DFT results

La2Ti4Pd3Rh [Amm2] by r2SCAN → mean distance from Pd to its 5 nearest neighbours 2.602 Å
La2Ti4PdRh3 [Amm2] by r2SCAN → mean distance from Pd to its 5 nearest neighbours 2.619 Å